Calculated properties

a-Sn$_{0.6}$La$_{0.4}$O$_{1.8}$ deposited on 4H-SiC; dielectric-dependent PBE0 (remark: a learned potential made the glass); calculated insulator gap: 4.028 eV
fcc Au (100) grown on tetragonal Ba$_2$CaWO$_6$ (001); r²SCAN+rVV10 (remark: this method failed a lab check: work of separation); work of separation: 0.98 J/m²
Au3In on SiGe(001); r²SCAN with HSE06 band edges (remark: this method failed its lab check); electron barrier: 0.84 eV; hole barrier: 0.20 eV
Ga$_{0.625}$In$_{0.375}$As/AlSb$_{0.5}$As$_{0.5}$ heterojunction, (001) orientation, at the in-plane lattice constant of InP; HSE06+SOC; electron barrier from the first layer into the second: 0.877 eV; hole barrier from the first layer into the second: 0.088 eV; calculated first layer's gap: 0.602 eV; calculated second layer's gap: 1.566 eV